Calculated properties

| formula | case | method | remark | result |
|---|---|---|---|---|
| a-HfO₂ slab with 6.7 surface OH per nm² | reaction Hf(NMe2)4 → HfC8H24N4(H)* (in which the surface's O-H bond parts, with what it took from the surface in brackets; Hf(NMe2)4 = tetrakis(dimethylamido)hafnium) at a full inhibitor layer of isopropanol (bound by iPrOH + OH* → C3H7O* + H2O; 5.0 per nm²), A = 1.19 nm² per cell | r2SCAN+rVV10 | not checked against measurements; one patch of a glass that a learned potential made | transition-state energy relative to the separated reactants 1.31 eV; activation barrier from the adsorbed state 2.04 eV |
| O-terminated TiN(111) with 1 ML O on the sites of the next N layer and H on 1/3 of the O atoms | bis(ethylbenzene)molybdenum adsorbed, 1.62 nm² surface unit cell, gas-phase pressure of 10 Pa | transition-state theory on rev-vdW-DF2//r2SCAN+rVV10 | not checked against measurements | log10 θ_mol,eq (fractional, non-reactive) at 250 °C -4.1 |